Calculated properties

According to r²SCAN, BaZn2P2 (Pnma) has an incompressibility of 67 GPa.

At the r²SCAN level, Ca₂LaSnO (P4/mmm, tetragonal) shows an incompressibility of 64 GPa.